| Crystal | Space group | Theory | Result |
|---|---|---|---|
| orthorhombic Ti2ZnB2 | Cmmm, #65 | GGA-PBE | bulk modulus 166 GPa |
| RbPbCl3 | P63 | r²SCAN+rVV10 | density 3.60 g/cm³; energy above competing phases 91 meV/atom; cohesive energy 3.30 eV/atom |